Simulation summary

PET-OMAD-S (machine-learned potential) run on WSO6 [I4/mmm, No. 139], at p = 7.5 GPa finished: mean atomic volume = 10.6 A^3/atom